Q: What does DFT (PBEsol) give for rhombohedral titanium tungsten carbide (Ti$_4$WC$_5$) in R-3m (uniaxial strain ε = +1% along [0001])?
A: The mean transverse strain is -0.224 %.

Q: What does DFT (PBE) give for tetragonal zircon VBiO$_4$ in I4$_1$/amd (uniaxial strain ε = -2.4% along [110])?
A: The mean transverse strain is 0.999 %.

Q: What does DFT (PBE) give for trigonal barium calcium rhenium hydride (BaCaRe$_2$H$_{18}$) in P-3m1 (uniaxial strain ε = +2.4% along [0001])?
A: The mean transverse strain is -0.703 %.

Task: estimate the r2SCAN meta-GGA result for hexagonal LaCu$_3$Pt$_2$ intermetallic in P6/mmm (uniaxial strain ε = +1.6% along [1-100]).
Answer: mean transverse strain -0.516 %

Q: What does DFT (PBEsol) give for LiNb2AgO6 in R32 (-1% uniaxial strain along [0001])?
A: The mean transverse strain is 0.347 %.

Q: What does DFT (PBEsol) give for beta-V$_2$N in P-31m (uniaxial strain ε = +1% along [11-20])?
A: The mean transverse strain is -0.271 %.

Q: What does DFT (PBE) give for tetragonal ScSi$_2$TaO$_8$ in I-4m2 (uniaxial strain ε = -2% along [001])?
A: The mean transverse strain is 0.622 %.

Task: estimate the DFT (PBEsol) result for CdCuO2 in P3m1 (+1.6% uniaxial strain along [0001]).
Answer: mean transverse strain -0.714 %